Computed values

We ran r²SCAN+rVV10 on one HCl molecule in amorphous GeSe2 network (at one cell's bottleneck, in a ring of 10 Ge and 10 Se atoms, centred 2.49 Å from the nearest atom of the undisturbed glass, closest contact H to Se 2.03 Å, at the transition state) (remark: a learned potential made the glass) and found that its maximum guest harmonic frequency in the frozen-host approximation is 2030 1/cm, its guest harm. vib. freq. (2nd highest, glass fixed) is 590 1/cm, its 3rd highest harmonic normal-mode frequency of the gas species with the glass network fixed is 550 1/cm, its 4th highest harmonic vibrational wavenumber of the guest in the rigid glass is 200 1/cm and its 5th highest harmonic vibrational wavenumber of the guest in the rigid glass is 120 1/cm. We ran PBEsol on r²SCAN geometries on one impact of a neutral 15 eV Ar atom on rearranged form of amorphous Al2O3 with F (incident along the normal, aimed at a point 0.1 Å from the highest atom, which is F, on a line that passes 0.07 Å from F 1.3 Å above the top and 0.98 Å from Al at the top, slab at 0 K) (remark: not checked against measurements; one trajectory, not a mean; a learned potential made the glass) and found that its E(relaxed slab) + E(departed species at rest) − E(initial slab) − E(free projectile) is 1.26 eV. We ran r2SCAN on Cl_Te at the Zn core of the 30° Shockley partial dislocation in ZnTe (zinc telluride) in No. 216 (Burgers vector 1/6⟨112⟩, line along ⟨110⟩, glide plane (111), core structure: glide set, unreconstructed, one defect per 17.3 Å of line) and found that its nearest-neighbor distance of Cl at the dislocation core, charge state -1 is 2.41 Å, its Löwdin charge on Cl at the dislocation core in charge state -1 is -0.66 e, its distance of the lowest-energy site from the dislocation core centre, charge state -1 is 2.7 Å and its excess Voronoi cell volume in the defect-free core at its preferred segregation site (charge state -1) is 2.3 %. We ran HISS on the oxygen vacancy (V_O) close to the interface of SnO(001) with amorphous Al2O3 (within a-Al2O3, 0.8 Å beyond interface 2, first shell of 2 Al) (remark: one site in one model; includes a wider rearrangement of the stack; not converged with the cell's size; a lower structure may be missing; the same calculation in HSE06 missed its lab check) and found that its U_eff (q = +1) is -0.64 eV. When a Si vacancy near the interface of nitrided SiO2 on Si0.75Ge0.25(110) strained to Si (2.7 Å from interface 1 on the Si0.75Ge0.25 side, at a site with 2 Ge and 2 Si nearest neighbours) is calculated with TASK (remark: one site in one model; one charge is only metastable; a nearby site is lower; a lower state of another sort isn't counted; includes a wider rearrangement of the stack; its rebonding leaves an atom further out short of a bond; not converged with the cell's size; the same calculation in HSE06 missed its lab check), the (+2/+1) charge transition level above the VBM of Si0.75Ge0.25 is -0.53 eV. We ran rev-vdW-DF2 on AlCl3(ads) → AlCl2(ads) + Cl(ads) on Me-amd-precovered (2.5 nm⁻²) Al/Sc-terminated Al3Sc(111) (2.03 nm² cell, Me-amd: N,N'-dimethylacetamidinate) (remark: this method missed its lab check on clean surfaces' barriers; the layer rearranges into a higher form than its reference, and a lower one may exist; the saddle has no imaginary mode on a rigid slab) and found that its activation energy from the adsorbed reactant is 0.43 eV. When an Al atom (bonded to 4 O at 1.79 to 2.11 Å and 1 N at 1.84 Å; bonded to the added N; 3.6 Å into the amorphous Al2O3 from the interface) at an O vacancy with added N (charge -1; 5.4 Å into the amorphous Al2O3 from the interface) in a stack of all-amorphous Al2O3-on-InGa3Zn2O8 stack is calculated with HSE06 (remark: one small model of the interface; includes a wider rearrangement of the stack), the aluminum partial atomic charge (IAO scheme, ground state) is 1.25 e. We ran optB86b-vdW on a stack of α-In2Se3-type Ga2Se3 (fourfold side down), α-In2Se3-type Ga2Se3 (fourfold side up) and α-In2Se3-type Ga2Se3 (fourfold side up) (bottom to top) in AbBcA BaCcB CbAaC stacking (anion positions in capital letters, lowest atomic plane first) (remark: not checked against measurements; rough, as the gap is nearly or fully closed; sensitive to the choice of valence shells) and found that its interlayer binding energy per unit area per interface is 19.97 meV/Å^2.